pristine amorphous HfO₂, reaction [C6H5N]H* + MoO2Cl2 → [C6H5N]MoO2Cl* + HCl at a full inhibitor layer of aniline (bound by aniline → C6H6N* + H*; 1.7 per nm²), less one molecule per cell,, 1.19 nm² periodic slab model by HSE06-D3(BJ)//r²SCAN+rVV10 (remark: not checked against measurements; one patch of a glass that a learned potential made; the reference layer relaxed to a lower form) => overall energy change of reaction from isolated reactants to isolated products -0.91 eV